We ran r²SCAN on orthorhombic VWAgPt [Pmmm] and found that its softest optical mode frequency at q = 0 (negative if unstable) is 74.26 1/cm.

We ran MACE-MPA-0 (machine-learned potential) on tetragonal Ti₂TaNbN₄ [I4/mmm] and found that its softest optical mode frequency at q = 0 (negative if unstable) is 33.15 1/cm.

When LuInSi2O7 [C2] is calculated with GGA-PBEsol, the softest optical mode frequency at q = 0 (negative if unstable) is 96.21 1/cm, the mean electronic dielectric constant ε∞ is 3.427 and the directionally averaged long-wavelength refractive index is 1.851.

We ran HSE12s on L12 trinickel silicide (+4.5% shear strain between [110] and [001]) and found that its softest optical mode frequency at q = 0 (negative if unstable) is 176.9 1/cm.

When orthorhombic Co₂RhNi₃Mg₆ [Immm] is calculated with SevenNet-l3i5 (machine-learned potential), the softest optical mode frequency at q = 0 (negative if unstable) is 77.39 1/cm.

When trigonal SrLaAg₂Sb₂ [P3̄m1] is calculated with SevenNet-l3i5 (machine-learned potential), the softest optical mode frequency at q = 0 (negative if unstable) is 47.10 1/cm.

We ran SevenNet-0+D3(BJ) (machine-learned potential) on trigonal GaAl₃As₃Sb [P3m1] and found that its softest optical mode frequency at q = 0 (negative if unstable) is 41.57 1/cm.

When MgS [P42/mnm] (+2% biaxial strain in the (110) plane) is calculated with r²SCAN, the softest optical mode frequency at q = 0 (negative if unstable) is 64.08 1/cm, the average κL at room temperature is 21.85 W/m·K, the in-plane (⊥ c) lattice thermal conductivity at room temperature is 19.03 W/m·K, the c-axis lattice thermal conductivity at room temperature is 27.49 W/m·K and the κl,avg (300 K, no isotope scattering) is 22.66 W/m·K.

When tetragonal NbCu [P4/mmm] is calculated with HSE, the softest optical mode frequency at q = 0 (negative if unstable) is 181.5 1/cm.

When Ag2LaYSe4 [P2/m] is calculated with GGA-PBEsol, the softest optical mode frequency at q = 0 (negative if unstable) is -32.04 1/cm, the mean electronic dielectric constant ε∞ is 9.871 and the directionally averaged long-wavelength refractive index is 3.142.

When monoclinic IrMnTe₄ [P2/m] is calculated with rVV10, the softest optical mode frequency at q = 0 (negative if unstable) is 60.24 1/cm.

We ran PET-MAD-S 1.6 (machine-learned potential) on monoclinic AsNO [Cc] (on the lattice of PNO) and found that its softest optical mode frequency at q = 0 (negative if unstable) is 220.5 1/cm.

We ran GGA-PBEsol on rhombohedral Ga₄Al₂BSb₇ [R3m] and found that its softest optical mode frequency at q = 0 (negative if unstable) is 26.84 1/cm.

When cubic CaTiIrIn [F4̄3m] is calculated with GGA-PBEsol, the softest optical mode frequency at q = 0 (negative if unstable) is 129.3 1/cm and the double refraction (ne − no) is 0.000.

When Ti4Pt3NiGe4 [R3m] is calculated with PET-OMat-S (machine-learned potential), the softest optical mode frequency at q = 0 (negative if unstable) is 53.87 1/cm, the average κL at room temperature is 12.74 W/m·K, the in-plane (⊥ c) lattice thermal conductivity at room temperature is 14.63 W/m·K, the c-axis lattice thermal conductivity at room temperature is 8.975 W/m·K and the κl,avg (300 K, no isotope scattering) is 13.05 W/m·K.

When tetragonal La₂InNiB₂N₂ [P4̄m2] is calculated with GGA-PBEsol, the softest optical mode frequency at q = 0 (negative if unstable) is 51.45 1/cm.

When monoclinic Ca₆S₅Se [C2/m] (at 2 GPa) is calculated with r²SCAN, the softest optical mode frequency at q = 0 (negative if unstable) is 133.1 1/cm, the mean electronic dielectric constant ε∞ is 4.740 and the directionally averaged long-wavelength refractive index is 2.177.

When tetragonal ZrAgAl [I4mm] is calculated with MACE-MPA-0 (machine-learned potential), the softest optical mode frequency at q = 0 (negative if unstable) is 110.4 1/cm.

When tetragonal Ca₃PtO₄ [I4/mmm] is calculated with r²SCAN, the softest optical mode frequency at q = 0 (negative if unstable) is -170.9 1/cm.

When tetragonal Hf₃Rh₂Cu [P4/mmm] (on the lattice of Hf3Co2Cu) is calculated with SevenNet-l3i5 (machine-learned potential), the softest optical mode frequency at q = 0 (negative if unstable) is 51.27 1/cm.

When L12 Pt₃Cd (-0.8% biaxial strain in the (001) plane) is calculated with HSE, the softest optical mode frequency at q = 0 (negative if unstable) is 114.6 1/cm.

When tetragonal Ag₂LiSbTe₄ [I4̄2m] is calculated with GGA-PBEsol, the softest optical mode frequency at q = 0 (negative if unstable) is 11.87 1/cm.

We ran GGA-PBEsol on rhombohedral HfCoGe₂Si₂ [R3m] and found that its softest optical mode frequency at q = 0 (negative if unstable) is 111.3 1/cm, its 300 K lattice-scattering resistivity in the basal plane is 22.95 μΩ·cm, its phonon-induced electrical resistivity in the c direction at room temperature is 15.51 μΩ·cm, its λ is 0.279 and its electronic MFP λe (T = 300 K) is 9.980 nm.

We ran DFT-LDA on Ge3SeTe2 [P3m1] and found that its softest optical mode frequency at q = 0 (negative if unstable) is 63.89 1/cm.

We ran GFN1-xTB (tight binding) on trigonal SiGe [P3m1] (+4.5% biaxial strain in the (0001) plane) and found that its softest optical mode frequency at q = 0 (negative if unstable) is 49.45 1/cm.

We ran GGA-PBEsol on orthorhombic strontium tungstate (SrWO₄) [Cmc2₁] and found that its softest optical mode frequency at q = 0 (negative if unstable) is -152.1 1/cm.

When SnCl3 [C2/m] (at 4 GPa) is calculated with PET-OMAD-S+D3(BJ) (machine-learned potential) (remark: doubtful: the cells may differ in a second way, such as a distortion that only some of them made, so their differences needn't come from the stated change), the softest optical mode frequency at q = 0 (negative if unstable) is 42.76 1/cm.

We ran DFT-LDA on cubic Zr₄BN₃ [Pm3̄m] and found that its softest optical mode frequency at q = 0 (negative if unstable) is 210.2 1/cm.

When triclinic ZnGaAlSe₃Te [P1] is calculated with GGA-PBEsol, the softest optical mode frequency at q = 0 (negative if unstable) is 70.29 1/cm, the mean electronic dielectric constant ε∞ is 7.923 and the directionally averaged long-wavelength refractive index is 2.815.

When tetragonal BaEu₄Sc [P4/mmm] is calculated with r²SCAN, the softest optical mode frequency at q = 0 (negative if unstable) is 33.41 1/cm.

We ran DFT-LDA on monoclinic stannane (SnH₄) [C2/c] (at 3 GPa) (remark: doubtful: it relaxed to a cell whose proportions differ from the given one's by over 8%) and found that its softest optical mode frequency at q = 0 (negative if unstable) is 43.72 1/cm.

We ran r²SCAN on orthorhombic Au₂ZnSiS₄ [Pmn2₁] (-2.4% biaxial strain in the (001) plane) and found that its softest optical mode frequency at q = 0 (negative if unstable) is -33.62 1/cm.